Calculations on AgHgPuO5 [C2/c] with HSE06 yield a calculated band gap E_g of 1.9 eV.
With HSE06, we obtain for Ca2YMoO6 [C2/m] a max. abs. magnetic moment per Mo atom (within atomic spheres) of 0.52 Bohr magnetons.
Calculations on PdCuAuGa [Pmmm] with r2SCAN yield a mean Bader effective charge Q_B of Pd of -0.33 e, a mean Bader effective charge Q_B of Cu of 0.27 e, a mean Bader effective charge Q_B of Au of -0.58 e and a mean Bader effective charge Q_B of Ga of 0.64 e.
Calculations on TaO2Cl [Cmcm] with r²SCAN+rVV10 yield an energy above the hull (EAH) of 9 meV atom⁻¹, a cohesive energy of 6.52 eV per atom, a calculated density of 6.54 g cm⁻³ and a formation energy with SOC of -2.682 eV per atom.
With r²SCAN+U, we obtain for RbAg2FeF8 [P-1] a net magnetization of 0.0 μB/atom.
With r2SCAN, we obtain for La4Ag3Ga2 [P-3m1] an imaginary part of the interband dielectric function at 3 eV of 9.2 and an imaginary part of the interband dielectric function at 5 eV of 5.2.
With r²SCAN+U+rVV10, we obtain for GdCrI6 [C2] a Curie point temperature of 11 K, a magnetic transition temperature from mean-field theory (MFT) of 17 K, a Curie–Weiss temperature of 7.7 K, a magnon band width of 5.7 meV, a spin-wave stiffness coefficient of 4.2 meV Å² and an exchange stiffness constant A_ex of 0.05 pJ/m.
Calculations on CaNi2Ir3 [P6/mmm] with r2SCAN yield a calculated band gap E_g of 0.0 eV.
Calculations on BaAg2Ga5 [Immm] with r2SCAN yield a ħω_p (intraband, unscreened) of 5.17 eV, a smallest principal value of unscreened ħω_p of 4.74 eV, a lowest plasmon frequency of 11.94 eV, a plasmonic FOM (−Re ε/Im ε) at 633 nm of 0.45, a solar absorptance α_s (opaque) of 31 % and a luminous transmittance of a 10 nm thick film of 19 %.
Calculations on Ca2AlMoO6 [P21/c] with r²SCAN+U yield a valence-band effective DOS at 300 K of 4.1e+20 cm^-3, a valence-band separation E_v1 − E_v2 within the VBM spin channel of 0.00 eV and a separation of the valence-band edges of the two spin channels of 1.71 eV.
With r²SCAN+U, we obtain for GdNiB5O10 [P21/c] a mean Gd spin magnetic moment including the spin polarization it induces of 7 Bohr magnetons and a mean Ni spin magnetic moment including the spin polarization it induces of 2 Bohr magnetons.
With r2SCAN, we obtain for NiSnGe [F-43m] an imaginary part of the interband dielectric function at 0.5 eV of 27, an imaginary part of the interband dielectric function at 0.75 eV of 20, an imaginary part of the interband dielectric function at 1 eV of 19, an imaginary part of the interband dielectric function at 1.25 eV of 19, an imaginary part of the interband dielectric function at 1.5 eV of 26 and an imaginary part of the interband dielectric function at 2 eV of 40.
With r2SCAN, we obtain for ZrTiTa2 [F-43m] a minimum Ti–Ta interatomic distance of 2.92 Å, a minimum Zr–Ta interatomic distance of 2.92 Å and a minimum Zr–Ti interatomic distance of 2.92 Å.
Calculations on LiNi2P2 [I4/mmm] with r2SCAN yield a real permittivity ε′ at 633 nm of -5.8 and an imaginary relative permittivity (2nk) at 633 nm of 9.7.
Calculations on NaTlCaF6 [P42nm] with r2SCAN yield a m_e* (DOS) of 0.86 mₑ, a CB effective density of states at 300 K of 2e+19 cm^-3, an E_CB2 − E_CB1 of 0.48 eV, a m_h* of 5.7 mₑ, a density of states effective mass of holes of 17 mₑ and a valence-band effective DOS at 300 K of 1.8e+21 cm^-3.
With r2SCAN, we obtain for YCo3Sn2 [P6/mmm] a DOS at the Fermi level of 0.58 per eV per atom.